First-principles data

r²SCAN run on Ga3AlP4 (P-43m, #215), Fe substituting for Al, chemically ordered alloy finished: no. of unpaired e⁻ (charge 0) = 5, no. of unpaired e⁻ (charge -1) = 4, no. of unpaired e⁻ (charge -2) = 3, on-site magnetic moment of Fe in the 0 charge state, integrated over the PAW sphere = 3.59 Bohr magnetons, on-site magnetic moment of Fe in the -1 charge state, integrated over the PAW sphere = 3.21 Bohr magnetons, on-site magnetic moment of Fe in the -2 charge state, integrated over the PAW sphere = 2.53 Bohr magnetons